Task: estimate the BLYP result for MnCuCo4Sn2 [P4/mmm] (1 + 1 superlattice) (remark: doubtful: it includes the strain energy of another functional's geometry).
Answer: heat of formation 0.34 eV per atom

Task: estimate the DFT (PBEsol) result for Hf4ZnSn [P4/mmm] (1 + 1 superlattice).
Answer: heat of formation -0.21 eV per atom

Q: What does r2SCAN meta-GGA give for Cs2Cu2SSe [Amm2]?
A: The heat of formation is -0.89 eV per atom.

Q: What does DFT (PBEsol) give for CeCuOS [P4/nmm]?
A: The heat of formation is -2.00 eV per atom.